GGA-PBEsol predicts that Ca-substituted polar orthorhombic Hf₀.₅Zr₀.₅O₂ with Ca on 9.38% of cation sites and 4.69% of the O sites vacant to compensate it (stress-free, one quasi-random Zr15Hf14Ca3O61 cell, single domain, axis 1 the long one and 3 along the polarization as counted from fluorite) (remark: not checked against measurements; a more distorted form of the stress-free polar phase is lower) has a stress-form piezoelectric constant (e33) of -0.68 C/m2, a stress-form piezoelectric constant (e31) of 0.83 C/m2, a stress-form piezoelectric constant (e32) of -1.52 C/m2, a stress-form piezoelectric constant (e15) of 0.18 C/m2 and a stress-form piezoelectric constant (e24) of 0.69 C/m2. optB88-vdW//rev-vdW-DF2 predicts that Al(CH3CH(CH2)CH3)3 adsorbed on Al/Ni-terminated NiAl(110) precovered with 3.0 (Cp) per nm² (1.64 nm² cell) (remark: the same calculation in rev-vdW-DF2 missed its lab check on clean surfaces; it may split as it lands) has an adsorption energy (negative values indicate binding) of -1.40 eV. HSE06 on r²SCAN+rVV10 geometries predicts that a free-standing (010) slab of monoclinic (P21/c) HfO₂ with 6 cation layers (2×1 cell, bare) (remark: not checked against measurements; the k-mesh can miss a band edge) has an EA (bulk band edge, mean of both faces) of 3.37 eV. HSE06 on r²SCAN geometries gives an O atom (bonded to 3 In and 1 Zn at 2.08 to 2.35 Å) in amorphous In-Ga-Zn oxide (In:Ga:Zn = 5:1:3) (defect-free, quenched sample 2) (remark: such values missed their lab check; a learned potential made the glass; the sign means little, as η is near 1) a C_Q (e²qQ/h) of ¹⁷O of -2.87 MHz. transition-state theory on ωB97M-V//r²SCAN+rVV10 with a CCSD(T) cluster correction gives the reaction O-H* + GaMe3 → O-GaMe2* + CH4 (first ligand exchange) on alpha-cristobalite SiO₂ (101) surface, single silanol coverage 4.9 /nm² (1.63 nm² cell) (remark: r2SCAN+rVV10 missed its lab check on barriers) a log10 of the number of barrier crossings per second per free site from the gas at 1 Torr, 100 °C of -0.8, a log10 of the number of barrier crossings per second per free site from the gas at 1 Torr, 200 °C of -0.6, a log10 of the number of barrier crossings per second per free site from the gas at 1 Torr, 300 °C of -0.3, a log10 of the number of barrier crossings per second per free site from the gas at 1 Torr, 400 °C of -0.2, a lg(k/s⁻¹), adsorbed state → TS, at 100 °C of 1.9 and a lg(k/s⁻¹), adsorbed state → TS, at 200 °C of 4.3. PBE0-D3(BJ) predicts that the gas-phase reaction Cu(iPr-fmd) → Cu + iPr-fmd (iPr-fmd: N,N'-diisopropylformamidinato) has a r(Cu-N), leaving ligand, reactant geometry of 2.011 Å, a Σ(Wiberg-Mayer bond orders) to the leaving ligand of 0.67, a QTAIM charge of the leaving ligand in the reactant of -0.58 e and a D_e to unrelaxed fragments of 264 kJ/mol. r²SCAN+rVV10 gives polar orthorhombic (Pca21) Hf0.5Zr0.5O2 with La on 3.12% of the cation sites, Al on 3.12% of the cation sites and compensating vacancies on 1.56% of the O sites (stress-free, one quasi-random Hf15Zr15LaAlO63 cell) an average effective coordination number of Al of 4.7, an average bond length l_av of Al of 1.903 Å, an average effective coordination number of O of 3.3 and an average bond length l_av of O of 2.128 Å. RPBE//rev-vdW-DF2 predicts that N₂(ads) → 2 N(ads) on Ir(111) covered with 3.9 NH nm⁻² (1.03 nm² cell) (remark: the layer rearranges into a lower form than its reference; the barrier may be far too high, as the path may not begin at the reactant's lowest pose; counts from the reactant's rearranged layer; the top may be too high, as its layer is in a higher form than the reactant's; the search may have missed a lower arrangement of the layer) has a reaction barrier measured from the adsorbed reactant of 3.22 eV and a reverse barrier height, E_b,rev, from products at infinite separation on the surface of 2.41 eV. r²SCAN+rVV10 gives polar orthorhombic (Pca21) ZrO2 with Sc on 3.12% of the cation sites and Nb on 3.12% of the cation sites (stress-free, one quasi-random Zr30ScNbO64 cell) an average effective coordination number of O of 3.4 and an average bond length l_av of O of 2.140 Å. r²SCAN predicts that a Ga atom (neighbours O at 1.83, 1.87 and 1.91 Å; H at 1.53 Å; nearest metal Ga at 3.13 Å; 1.53 Å from the defect) at an O vacancy holding one H (charge -1; as H on metal; the missing O was bonded to 1 In, 2 Ga and 1 Zn; nearest metals Ga at 1.6 Å, In at 1.8 Å, Ga at 2.1 Å, Zn at 2.6 Å and Zn at 3.6 Å) in a-In–Ga–Zn–O with cation ratio In:Ga:Zn = 1:2:1 (remark: such values missed their lab check; a learned potential made the glass; metals trap two of the electrons, and in HSE06 such forms are almost never as stable as charge +1) has a gallium-71 quadrupolar coupling C_Q of -28.9 MHz and an electric field gradient asymmetry parameter of 0.19. r²SCAN+rVV10 gives a surface Si atom (bonded to 3 Si, and to N of the adsorbate; 0.4 Å below the adsorbate-free surface's top heavy atom; one of 2 alike) beside intact adsorbed N2O on clean Si(100)-p(2×2) surface with asymmetric dimers (coverage 0.85 per nm²) (remark: at best metastable, as a reacted form is lower) a length of the shortest silicon–silicon bond of 2.33 Å, a longest Si–Si bond of 2.34 Å and a Si–N bond length to the adsorbate of 1.80 Å. DD-PBE0 on r²SCAN+rVV10 geometries predicts that the Ruddlesden-Popper phase Sr₅Ti₄O₁₃ ((001) film at +2% biaxial strain, space group Cmc21) (remark: not checked against measurements) has a calculated bandgap energy of 3.68 eV. transition-state theory on rev-vdW-DF2//r²SCAN+rVV10 gives the reaction [C4H10O3P]* + HfCl4 → Cl* + [C4H10O3P]HfCl3* at a full inhibitor layer of butylphosphonic acid (bound by BuPO3H2 → PC4H10O3* + ½ H2; 5.4 per nm²) on clean Cu(111) (1.48 nm² cell, gas at 10 Pa) (remark: not checked against measurements; a higher saddle may lie on the way; an inhibitor lifts off the surface, over an unknown barrier; from a constrained structure, not a true saddle; includes a rearrangement of the surface; the top may be a constrained point on the way into the layer; with estimated vibrations) an Arrhenius activation energy of the reaction from the adsorbed state at 250 °C of 0.94 eV, a log10 of the rate constant from the adsorbed state in s⁻¹ at 250 °C of 3.6, a common logarithm of the rate coefficient for the reverse process (per second) at 250 °C of 7.8 and a log10(r_fwd / s⁻¹) per site at 250 °C, reverse reaction neglected of -7.2. B3LYP-D4/C-PCM gives the first transition state in the aqueous oxidation of the Si-Si bond of SiH2(OH)-SiH2F (a cluster model of silicon) by peracetic acid (3 further explicit waters, etchant at 1 mol/L, multistep oxidation; at this point: Si-O forms and H transfer) a r(Si–Si_leaving) of 2.352 Å and a modulus of the imaginary frequency ω_i of 456 cm-1. transition-state theory on r²SCAN+rVV10 predicts that the reaction WF6 → WF5* + F* at a full inhibitor layer of acetic acid (bound by AcOH + NH2* → C2H3O2* + NH3; 4.3 per nm²) on NH₂/NH-terminated amorphous Si₃N₄ (4.3 NH₂/nm², 4.3 NH/nm²) (1.16 nm² cell, gas at 10 Pa) (remark: not checked against measurements; its edge-sharing tetrahedra may be unusually reactive; one patch of a glass that a learned potential made; the slab has a lower form; with estimated vibrations) has an Arrhenius activation energy of the reaction from the adsorbed state at 400 °C of 0.29 eV, a lg(A/s⁻¹) for the forward reaction of the adsorbed reactant, T = 400 °C of 11.8, a log10 of the rate constant from the adsorbed state in s⁻¹ at 400 °C of 9.6, a common logarithm of the rate coefficient for the reverse process (per second) at 400 °C of 6.6 and a log10(r_fwd / s⁻¹) per site at 400 °C, reverse reaction neglected of 0.9. ωB97X-D3(BJ) gives gaseous CoCp(N2)⁺ (quartet, cation of: (cyclopentadienyl)(dinitrogen)cobalt) a shortest Co–C bond length (central atom to ligand) of 2.113 Å, a longest Co(center)–C(ligand) distance of 2.235 Å, a center-to-ligand Co-N separation of 2.038 Å and an angle at Co between the Cp ring center and N of 143 deg. a collision-limit estimate on ωB97M-V//PBE0-D3(BJ) gives the gas-phase reaction [LuMe3]2 → 2 LuMe3 (remark: not checked against measurements) an upper bound on log10(k∞/s⁻¹) at 200 °C of -5.7, an upper bound on log10(k∞/s⁻¹) at 300 °C of -1.4 and an upper bound on log10(k∞/s⁻¹) at 400 °C of 1.6. HSE predicts that interstitial H near the interface of HfO2 on In-terminated InP(001) (0.1 Å into the amorphous HfO2 from interface 2, the lower cation-terminated (001) face of InP against HfO2, bonded to 1 O at charge +1, bonded to 1 O at charge -1, Fermi level at the VBM of InP, against H2 molecules) (remark: one site in one model; the H stays a proton, with its electrons on the stack's own atoms; not checked against measurements) has a defect formation energy in charge state 0 of 0.28 eV. LAK on r²SCAN geometries gives an O atom (bonded to 4 In at 2.07 to 2.38 Å) in a-In–Ga–Zn–O with cation ratio In:Ga:Zn = 4:1:1 (defect-free, quenched sample 4) (remark: such values missed their lab check; a learned potential made the glass) a C_Q (e²qQ/h) of ¹⁷O of -2.71 MHz. optB88-vdW//rev-vdW-DF2 predicts that the reaction MoO(acac)* → MoO* + acac* on Mo(321) (acac: acetylacetonate) (remark: this method puts whole depositions too far uphill) has a reaction energy with each species adsorbed separately of 0.18 eV. r²SCAN+rVV10//rev-vdW-DF2 gives the bond scission of adsorbed SiHCl₂ that gives SiCl₂* and H* on rhodium (111) (remark: the same calculation in rev-vdW-DF2 missed its lab check; the saddle is mainly another motion than the bond's breaking; the slab's lower magnetic state isn't used) a reaction barrier measured from the adsorbed reactant of 0.18 eV. scalar-relativistic r²SCAN predicts that a free pair of neutral molybdenum and mercury atoms (lowest electronic state found, relative to the separate atoms) (remark: not checked against measurements) has an interatomic potential energy U(r) at r = 1.5 Å of 35.41 eV, an interatomic potential energy U(r) at r = 1.6 Å of 24.30 eV, an interatomic potential energy U(r) at r = 1.8 Å of 11.34 eV, an interatomic potential energy U(r) at r = 2 Å of 4.881 eV, an interatomic potential energy U(r) at r = 2.2 Å of 1.850 eV and an interatomic potential energy U(r) at r = 2.4 Å of 0.477 eV. r²SCAN predicts that an O vacancy with added 2 F near the interface of amorphous SiO2 on amorphous InGaZnO4 (model 2) (0.5 Å into the amorphous InGaZnO4 from interface 2) (remark: one site in one model; the defect moves or rebonds away from this site; a lower structure may be missing; not checked against measurements) has an energy change on passivation, atoms exchanged with F₂ molecules, Fermi level at midgap of amorphous InGaZnO₄ (negative if exothermic) of -5.90 eV and a ΔE_rxn for passivation from 2 HF releasing H₂ (exothermic negative), at mid-gap E_F of amorphous InGaZnO₄ of -0.26 eV. TASK predicts that Nb2B3 (Cmcm) (remark: not checked against measurements) has a ρ₀λ product along a (constant mean free path approximation) of 10.9 ×10⁻¹⁶ Ω m², a ρ₀λ product along b (constant mean free path approximation) of 14.4 ×10⁻¹⁶ Ω m², a ρλ along the c axis at constant λ of 8.62 ×10⁻¹⁶ Ω m² and a product of bulk resistivity and electron mean free path, averaged over current directions, with constant mean free path of 10.8 ×10⁻¹⁶ Ω m².